KNa2O3PS (Cm, #8) / GGA-PBEsol / volume 16.4 Å³ per atom
AlAs4Ga2In (I-42m, #121) / WC / volume 24.2 Å³ per atom